Computed values

1. Hf(HBr)(NH)(a) → Hf(NH)(a) + HBr(a), HfN(100), Hf/N termination: rev-vdW-DF2 (remark: the program warned about an electronic state; a lower path, on which other bonds change too, may exist; a reactant or product has no intact minimum) r(Hf···Br) of the scissile bond in the transition structure 3.40 Å, abs(ν_imag) at the TS, rigid slab 48 cm^-1, net adsorbate charge at the transition state from Bader analysis -0.64 e, ZPE correction to Ea,fwd 0.02 eV